Calculated properties

Pb$_5$SSe$_4$ (space group I4/mmm) / HSEsol / calculated E$_g$: 0.67 eV
Na$_3$Li$_3$TePo$_2$ (space group Imm2) / r²SCAN / calculated E$_g$: 2.37 eV
LiTiRhPb (space group F$\bar{4}$3m) / rSCAN / calculated E$_g$: 1.13 eV
HfO2 (space group Pca21), -1% biaxial strain in the (100) plane / DD-RSH-CAM / calculated E$_g$: 7.20 eV [observed: unstrained HfO2 (phase not stated): band gap 5.9 eV]
Rh$_2$CuSn (space group I4/mmm) / LDA / calculated E$_g$: 0.00 eV
YInCu$_2$Te$_4$ (space group P2/m) / evGW0@r2SCAN / calculated E$_g$: 0.28 eV
CdYAsSe (space group R3m) / HSE06 / calculated E$_g$: 1.72 eV
CuNbO$_3$ (space group C2/m), biaxially strained by +2% in the (001) plane / HSE06 / calculated E$_g$: 2.28 eV [observed: unstrained CuNbO3 (monoclinic, C2/m): band gap 2.0 eV]